Simulation summary

formula & space group & case & method & remark & result \\
\hline
one Ge atom adsorbed on θ-TaN(0001) with NH occupying every site of the next N layer & - & - & rev-vdW-DF2 & an idealized termination & distance to the nearest N atom (at the easiest hop's saddle) 1.94 Å; height above the clean surface's outermost atom (at the easiest hop's saddle) 0.46 Å; Bader charge (at the easiest hop's saddle) 0.96 e; magnitude of its Hirshfeld spin moment (at the easiest hop's saddle) 0.00 μB \\
amorphous Ga-Zn oxide (Ga:Zn = 5:1) & - & Ga atom (with a share of the trapped electrons; neighbours O at 1.91, 2.09, 2.18 and 2.27 Å; nearest metal Zn at 2.58 Å; 1.52 Å from the defect) at an O vacancy with one H 2.4 Å away (charge -1; as H on metal; the missing O was bonded to 2 Ga and 1 Zn; the metals nearest to the vacant site are Ga at 1.5 Å, Zn at 1.7 Å, Ga at 2.1 Å, Ga at 2.6 Å and Ga at 2.9 Å) & HSE06 on r2SCAN geometries & such values missed their lab check; a learned potential made the glass; metals trap two of the electrons & quadrupole coupling C_Q of ⁷¹Ga -24.0 MHz; field-gradient asymmetry η 0.67 \\
MoP & P$\bar{6}$m2 & B$_{i}$ diffusion, at the top of the highest barrier on the 3D diffusion pathway, 2 P and 2 Mo neighboring B & DFT (r2SCAN) & rough, from a coarse k-mesh & relaxation volume 11.9 Å³ \\
C & Fd$\bar{3}$m & substitutional sulfur atom next to a substitutional sulfur atom, charge 0, atom: S with 1 S at 1.63 Å and 3 C at 1.72 Å, part of the defect & PBEsol ΔSCF on r2SCAN geometries & such values missed their lab check, which had only other elements; one k-point can split like atoms by about 0.3 eV & core-level S 2p binding-energy shift (relative to S on C's site at charge +2) -5.10 eV \\
gaseous Pt(cod) & - & name: (1,5-cyclooctadiene)platinum & G0W0@ωB97X-D3(BJ)//ωB97X-D3(BJ) & not checked against measurements & binding energy of occupied level 1 (counted from the highest, with levels of like energy grouped) 7.6 eV; binding energy of occupied level 2 (counted from the highest, with levels of like energy grouped) 7.9 eV; binding energy of occupied level 3 (counted from the highest, with levels of like energy grouped) 8.1 eV; binding energy of occupied level 4 (counted from the highest, with levels of like energy grouped) 8.3 eV; binding energy of occupied level 5 (counted from the highest, with levels of like energy grouped) 9.1 eV; binding energy of occupied level 6 (counted from the highest, with levels of like energy grouped) 9.4 eV \\
clean Ir(111) & - & C atom (in C7H9Ru; bonded to 2 H and 2 C) of the adsorbed product of the step Ru(EtCp)2 → Ru(EtCp)* + EtCp*, coverage = 0.98/nm2 & r2SCAN on r2SCAN+rVV10 geometries & the product may have lower forms & Bader charge of C (ground state) 0.06 e; Bader charge of C (with the core hole, counting its charge) -1.08 e; adsorbate's gain of Bader electrons with the core hole (which overstates the charge transfer) 0.69 \\
SiH3SiH2 adsorbed on Co/Si-terminated CoSi(100) precovered with 0.6 iPr-dad per nm² & - & 1.56 nm² cell, iPr-dad: 1,4-diisopropyl-1,4-diazabutadiene & rev-vdW-DF2 & this method missed its lab check on clean surfaces; the clean surface's cell may differ in width & change in adsorption energy from the clean surface (positive if weaker) -0.20 eV \\
cleavage of AlClI* into AlCl* + I* on a D0₂₃ ZrAl$_{3}$(110) slab terminated by Al & - & - & r2SCAN+rVV10//rev-vdW-DF2 & this method puts whole depositions too far uphill & reaction energy (each species adsorbed separately) -0.04 eV \\